DFT results

r2SCAN meta-GGA run on tetragonal Mn3PdTi4 (space group P4/mmm), +0.8% uniaxial deformation along [110] (remark: doubtful) finished: calculated band gap = 0.00 eV